DFT results

Compound, Space group, Method, Mean Bader charge on vanadium atoms [e], Mean Bader charge on tungsten atoms [e], Mean Bader charge on iridium atoms [e]
V5W2Ir, I4/mmm, DFT (r2SCAN), 0.72, -0.77, -2.06